First-principles data

DFT-r2SCAN predicts that Na2MnAlH6 [Fm-3m] has a net magnetization of 0.00 μ_B/atom.

DFT-r2SCAN predicts that a (100)-oriented CrTc₂O₂F₇ surface [C2/c, #15] has an ionization potential (IP) of 6.87 eV.

r2SCAN+rVV10 gives ZnAlPO [C2/c, #15] a density ρ of 3.54 g cm⁻³, a ΔE vs. competing phases of 76 meV atom⁻¹ and an energy of cohesion of 4.51 eV per atom.

diffusion Monte Carlo on cohesion (with LDA's fixed nodes) predicts that PON [I212121] has a diffusion Monte Carlo cohesive energy of 4.92 eV per atom.

DFT-r2SCAN predicts that Li₂BaSn intermetallic [Pmmn, #59] has a net magnetization of 0.00 μ_B/atom.

r2SCAN+rVV10 predicts that La₂SiN₂S₂ [P1̄, #2] has a density ρ of 5.08 g cm⁻³, a ΔE vs. competing phases of 165 meV atom⁻¹ and an energy of cohesion of 6.04 eV per atom.

DFT-r2SCAN gives CrRuAl₃ intermetallic [P3m1, #156] a net magnetization of 0.00 μ_B/atom.

DFT-r2SCAN gives the copper beryllium oxide Cu₂Be₂O₅ [P222₁, #17] a calculated electronic band gap of 0.00 eV.

r2SCAN+U gives the tungsten oxide W₂O₅ [P2/m, #10] a largest atomic magnetic moment of 0.66 μB, a μ_0M_s of 0.00 T, an absolute value of the spin polarization at EF of 0.00 % and a ferromagnetic stabilization energy relative to the lowest competing magnetic order of -11 meV per magnetic atom.

r2SCAN+rVV10 predicts that Ru₂P₂S [Pnma, #62] (remark: the magnetic order is undecided) has a largest atomic magnetic moment of 0.36 μB, a μ_0M_s of 0.00 T and an absolute value of the spin polarization at EF of 0.00 %.

r2SCAN+rVV10 gives GaBi [Pnnm] a density ρ of 7.58 g cm⁻³, an energy of cohesion of 2.72 eV per atom and a Fermi-level density of states of 0.05 per eV per atom.

r2SCAN+rVV10 gives the magnesium hafnium arsenide Mg₂HfAs [P4/nmm, #129] a net magnetization of 0.00 μ_B/atom.

a learned potential, on a structure that the potential relaxed and DFT didn't gives LiAgFeNbO₅ [C2, #5] a V_MLIP (MLIP-relaxed geometry, not DFT-relaxed) of 12.08 Å^3/atom, an energy of formation ΔEf from a machine-learned interatomic potential at the geometry optimized with that potential rather than DFT of -1.998 eV per atom and a machine-learned force field energy above the hull of competing phases (MLFF-optimised geometry, not optimised by DFT) of 72 meV atom⁻¹.

revTPSS predicts that the manganese nickel gallium germanide Mn₂Ni₆GaGe [R3̄m, #166] has a net magnetization of 0.17 μ_B/atom.

r2SCAN+U predicts that the manganese iron oxide Mn₃Fe₈O₁₆ [Ama2, #40] has an E_f of -1.75 eV per atom.

r2SCAN+rVV10 gives Au2HfS3 [P-1] a volume per atom of 21.5 Å^3/atom.